First-principles data

crystal	system	functional	remark	result
HF-mediated Si–Ge bond scission in the SiGe model cluster SiF3-GeH3 in water	3 added explicit waters, c(etchant) = 1 mol/L, along the associative path	ωB97M-V/C-PCM//B3LYP-D4	this method missed its lab check; a lower path may exist; ωB97M-V's barriers for Ge and SiGe are far above those from measured etch rates	activation free energy at 25 °C (largest rise from the reactants or any earlier minimum) 95.6 kJ/mol; log10(k_Eyring/s⁻¹) per bond at 25 °C with 1 mol/L etchant -4.0
Sn(OH)3-NHSn(OH)3 + H3PO4 reaction in water (Sn–N cleavage, cluster model of an oxidized Sn nitride surface)	3 extra explicit H2O, [etchant] = 1 M, incoming ligand coordinates to the metal first	r²SCAN-D4/SMD//B3LYP-D4	this method missed its lab check; rough, as its top isn't a saddle; the metal has fewer neighbors than in many solids, so may react far more easily than its film; the metal may hold too few waters; ωB97M-V's barriers on metals are below measured ones; forms with a further bridge, which can be much lower, were left out	activation free energy at 25 °C (largest rise from the reactants or any earlier minimum) 63.6 kJ/mol; log10(k_Eyring/s⁻¹) per bond at 25 °C with 1 mol/L etchant 1.7
HCl-mediated Si–O bond scission in the SiO2 model cluster Si(OH)3-OSi(OH)3 in water	with 3 extra water molecules treated explicitly, 1 mol L⁻¹ preassembled etchant, via an associative pathway	r²SCAN-D4/SMD//B3LYP-D4	this method missed its lab check	activation free energy at 25 °C (largest rise from the reactants or any earlier minimum) 92.8 kJ/mol; per-bond log10 TST rate (rate in s⁻¹) for 1 M preassociated etchant at T = 25 °C -3.5
the aqueous cleavage of the Si-N bond of Si(NH2)2F-NHSiH3 (a cluster model of silicon nitride) by HF2⁻ with NH4⁺	3 further explicit waters, etchant at 1 mol/L, its parts already together, an alternative to the lowest path found, associative path	LC-ωPBE-D3(BJ)/SMD//B3LYP-D4	this method missed its lab check; ωB97M-V's Si-N barriers are far below those from measured etch rates	activation free energy at 25 °C (largest rise from the reactants or any earlier minimum) 42.4 kJ/mol
breaking of the Mo-O bond in a cluster model of MoO3, MoO2(OH)-OMoO2OH, on reaction with F⁻ in the aqueous phase	3 extra explicit H2O, [etchant] = 1 M, incoming ligand coordinates to the metal first	r²SCAN-D4/SMD//B3LYP-D4	this method missed its lab check; the vibrations don't confirm a saddle; the metal has fewer neighbors than in many solids, so may react far more easily than its film; the metal may hold too few waters; ωB97M-V's barriers on metals are below measured ones; forms with a further bridge, which can be much lower, were left out	activation free energy at 25 °C (largest rise from the reactants or any earlier minimum) 21.5 kJ/mol; log10(k_Eyring/s⁻¹) per bond at 25 °C with 1 mol/L etchant 9.0
aqueous cleavage of the As-O bond of As(OH)2-OAs(OH)2 (a cluster model of the native oxide of a III-V compound of As) by HF	3 added explicit waters, c(etchant) = 1 mol/L, associative path instead of the lowest path located	PBE0-D3(BJ)/SMD//B3LYP-D4	this method missed its lab check	activation free energy at 25 °C (largest rise from the reactants or any earlier minimum) 67.7 kJ/mol
Si(OH)3-NH2 + H2O reaction in aqueous solution (Si–N cleavage, silicon nitride cluster model)	pure water, 4 explicit water molecules added, via the associative pathway	r²SCAN-D4/SMD//B3LYP-D4	this method missed its lab check; ωB97M-V's Si-N barriers are far below those from measured etch rates	activation free energy at 25 °C (largest rise from the reactants or any earlier minimum) 34.7 kJ/mol; log10 of the reaction rate per bond in 1/s from the Eyring equation for pure water at 25 °C 6.7
the aqueous cleavage of the Si-O bond of Si(OSiH3)2F-OSiH3 (a cluster model of SiO2) by water (helped by H3PO4)	3 further explicit waters, etchant at 1 mol/L, associative path	r²SCAN-D4/SMD//B3LYP-D4	this method missed its lab check	activation free energy at 25 °C (largest rise from the reactants or any earlier minimum) 59.4 kJ/mol; log10(k_Eyring/s⁻¹) per bond at 25 °C with 1 mol/L etchant 2.4
aqueous cleavage of the Si-H bond of Si(OH)-H on an edge of a ten-atom cage cut from silicon and capped with H, as on a (100) face (a cluster model of silicon) by F⁻	3 added explicit waters, c(etchant) = 1 mol/L, along the associative path	ωB97M-V/SMD//B3LYP-D4	this method missed its lab check	activation free energy at 25 °C (largest rise from the reactants or any earlier minimum) 86.4 kJ/mol; log10(k_Eyring/s⁻¹) per bond at 25 °C with 1 mol/L etchant -2.3; per-bond log_10(k_TST/L mol⁻¹ s⁻¹) at 25 °C in the dilute limit -2.3
cleavage of the Si–N bond of the silicon nitride cluster model Si(NH2)2F-NHSiH3 by H3PO4 in aqueous solution	3 added explicit waters, c(etchant) = 1 mol/L, along the associative path	PBE0-D3(BJ)/SMD//B3LYP-D4	this method missed its lab check; probably overstates the barrier, as another protonated group would leave first; ωB97M-V's Si-N barriers are far below those from measured etch rates	activation free energy at 25 °C (largest rise from the reactants or any earlier minimum) 28.7 kJ/mol; log10(k_Eyring/s⁻¹) per bond at 25 °C with 1 mol/L etchant 7.8
Ge–Ge bond scission in GeH2(GeH3)-GeH3 (Ge cluster model) by aqueous OH⁻ in the presence of N(CH3)4⁺	1 M pre-complexed etchant, +3 explicit H2O, direct reaction, no adduct formed	PBE0-D3(BJ)/SMD//B3LYP-D4	this method missed its lab check; ωB97M-V's barriers for Ge and SiGe are far above those from measured etch rates	activation free energy at 25 °C (largest rise from the reactants or any earlier minimum) 96.7 kJ/mol; per-bond log10 TST rate (rate in s⁻¹) for 1 M preassociated etchant at T = 25 °C -4.1
the aqueous cleavage of the Si-H bond of SiH(SiH3)2-H (a cluster model of silicon) by OH⁻ with N(CH3)4⁺	3 further explicit waters, etchant at 1 mol/L, its parts already together, associative path	ωB97M-V/SMD//B3LYP-D4	this method missed its lab check; rough, as its top isn't a saddle	activation free energy at 25 °C (largest rise from the reactants or any earlier minimum) 63.2 kJ/mol; per-bond log10 TST rate (rate in s⁻¹) for 1 M preassociated etchant at T = 25 °C 1.7
aqueous Si-N scission with OH⁻ as the etching species (Si(OH)3-NHBH2 cluster for SiBN)	3 added explicit waters, c(etchant) = 1 mol/L, along the associative path	PBE0-D3(BJ)/SMD//B3LYP-D4	this method missed its lab check; ωB97M-V's Si-N barriers are far below those from measured etch rates	activation free energy at 25 °C (largest rise from the reactants or any earlier minimum) 74.8 kJ/mol; log10(k_Eyring/s⁻¹) per bond at 25 °C with 1 mol/L etchant -0.3
the aqueous cleavage of the Zr-O bond of Zr(OH)3-OZr(OH)3 (a cluster model of ZrO2) by NH2OH (by its O)	3 further explicit waters, etchant at 1 mol/L, an alternative to the lowest path found, a path on which the metal first binds the new group	PBE0-D3(BJ)/SMD//B3LYP-D4	this method missed its lab check; the metal has fewer neighbors than in many solids, so may react far more easily than its film; the metal may hold too few waters; ωB97M-V's barriers on metals are below measured ones; forms with a further bridge, which can be much lower, were left out	activation free energy at 25 °C (largest rise from the reactants or any earlier minimum) 60.0 kJ/mol
the aqueous cleavage of the Si-Ge bond of SiH2F-GeH3 (a cluster model of SiGe) by HF2⁻	3 further explicit waters, etchant at 1 mol/L, associative path	LC-ωPBE-D3(BJ)/SMD//B3LYP-D4	this method missed its lab check; ωB97M-V's barriers for Ge and SiGe are far above those from measured etch rates	activation free energy at 25 °C (largest rise from the reactants or any earlier minimum) 68.0 kJ/mol; log10(k_Eyring/s⁻¹) per bond at 25 °C with 1 mol/L etchant 0.9
aqueous cleavage of the Si-O bond of Si(OH)2-O in the ring Si(OH)2O(SiH2O)4 (a cluster model of SiO2) by H3PO4	3 added explicit waters, c(etchant) = 1 mol/L, along the associative path	PBE0-D3(BJ)/SMD//B3LYP-D4	this method missed its lab check	activation free energy at 25 °C (largest rise from the reactants or any earlier minimum) 65.0 kJ/mol; log10(k_Eyring/s⁻¹) per bond at 25 °C with 1 mol/L etchant 1.4
aqueous cleavage of the Si-O bond of Si(CH3)3-OSi(CH3)2(OSi(CH3)3) by acid hydrolysis with H3O⁺	adduct-free direct pathway, 1 M etchant, 3 added explicit waters	LC-ωPBE-D3(BJ)/SMD//B3LYP-D4	this method missed its lab check; probably too high, as the hydronium must stay beside the bond	activation free energy at 25 °C (largest rise from the reactants or any earlier minimum) 89.0 kJ/mol; log10(k_Eyring/s⁻¹) per bond at 25 °C with 1 mol/L etchant -2.8
the aqueous cleavage of the Si-C bond of SiF3-CH3 (a cluster model of a low-k organosilicate) by OH⁻ with N(CH3)4⁺	3 further explicit waters, etchant at 1 mol/L, its parts already together, associative path	ωB97M-V/SMD//B3LYP-D4	this method missed its lab check	activation free energy at 25 °C (largest rise from the reactants or any earlier minimum) 145.8 kJ/mol; per-bond log10 TST rate (rate in s⁻¹) for 1 M preassociated etchant at T = 25 °C -12.8
the aqueous cleavage of the Si-Si bond of SiF-Si across the dimer of a nine-atom cage cut from Si(100) and capped with H (a cluster model of silicon) by F⁻	3 further explicit waters, etchant at 1 mol/L, an alternative to the lowest path found, associative path	r²SCAN-D4/SMD//B3LYP-D4	this method missed its lab check; rough, as a constrained structure stands in for a saddle	activation free energy at 25 °C (largest rise from the reactants or any earlier minimum) 35.7 kJ/mol
OH⁻-mediated Si–N bond breaking in the Si(NHSiH3)F2-NHSiH3 cluster model of silicon nitride in water	3 added explicit waters, c(etchant) = 1 mol/L, associative path instead of the lowest path located	ωB97M-V/SMD//B3LYP-D4	this method missed its lab check; ωB97M-V's Si-N barriers are far below those from measured etch rates	activation free energy at 25 °C (largest rise from the reactants or any earlier minimum) 55.0 kJ/mol
the aqueous oxidation of the Si-Si bond of Si(OH)3-SiH2OH (a cluster model of silicon) by HO2⁻	3 further explicit waters, etchant at 1 mol/L, an alternative to the lowest path found, multistep oxidation	PBE0-D3(BJ)/SMD//B3LYP-D4	this method missed its lab check	activation free energy at 25 °C (largest rise from the reactants or any earlier minimum) 35.2 kJ/mol
the aqueous cleavage of the Si-F bond of Si(SiH3)3-F (a cluster model of silicon after a halogen's etch) by acid hydrolysis with H3O⁺	1 further explicit water, etchant at 1 mol/L, direct path with no adduct	DLPNO-CCSD(T)/CBS//B3LYP-D4 plus ωB97M-V/SMD solvation	this method missed its lab check; rough, as its top isn't a saddle; with so few waters the separated reactants lie too high, so the etchant seems too reactive	activation free energy at 25 °C (largest rise from the reactants or any earlier minimum) 104.9 kJ/mol; log10(k_Eyring/s⁻¹) per bond at 25 °C with 1 mol/L etchant -5.6
hydrolytic cleavage of the silicon–oxygen bond of the SiO2 model compound SiF3-OSiH3 facilitated by aqueous HF	3 added explicit waters, c(etchant) = 1 mol/L, associative path instead of the lowest path located	LC-ωPBE-D3(BJ)/SMD//B3LYP-D4	this method missed its lab check	activation free energy at 25 °C (largest rise from the reactants or any earlier minimum) 56.0 kJ/mol
Ga–P oxidation reaction between HO2⁻ and the Ga(OH)2(H2O)–PH2 molecular cluster model of GaP in aqueous solution	explicit solvation by 3 extra H2O, etchant conc. 1 M, nonconcerted oxidation, alternate mechanism to the lowest found	LC-ωPBE-D3(BJ)/SMD//B3LYP-D4	this method missed its lab check; the metal has fewer neighbors than in many solids, so may react far more easily than its film; the metal may hold too few waters; ωB97M-V's barriers on metals are below measured ones	activation free energy at 25 °C (largest rise from the reactants or any earlier minimum) 122.4 kJ/mol